Calculated properties

a single tantalum adatom at an A-type step, with its square microfacet, on Re(0001) was studied in transition-state theory on PBEsol with r²SCAN+rVV10's prefactor (remark: the same calculation in r2SCAN+rVV10 missed its lab check on barriers), where its k_terrace per path for hopping (T = 25 °C) equals 4.3e+06 s⁻¹, its k_terrace per path for hopping (T = 100 °C) equals 6e+07 s⁻¹, its k_terrace per path for hopping (T = 250 °C) equals 1.2e+09 s⁻¹ and its k_terrace per path for hopping (T = 400 °C) equals 6.2e+09 s⁻¹.